DFT results

MgCd5S3Se3 (P3m1); PET-MAD-S 1.6+D3(BJ) (machine-learned potential); bulk modulus B: 56 GPa
HfNbCGa (P63mc, hexagonal); MACE-MPA-0 (machine-learned potential); bulk modulus B: 149 GPa
Sr6PbO8 (Fm-3m, cubic); MACE-MPA-0 (machine-learned potential); bulk modulus B: 77 GPa
La3YBi4 (Cmmm, orthorhombic); MACE-MPA-0 (machine-learned potential); bulk modulus B: 48 GPa
AuAg2In (I4/mmm, tetragonal); DFT (PBEsol); bulk modulus B: 115 GPa
VRuNi2 (P4/mmm, tetragonal); DFT (PBEsol); bulk modulus B: 264 GPa
Ga3BP4 (P-4m2); r2SCAN meta-GGA; bulk modulus B: 102 GPa
Ca3CdO4 (Pm-3m, cubic); MACE-MPA-0 (machine-learned potential); bulk modulus B: 104 GPa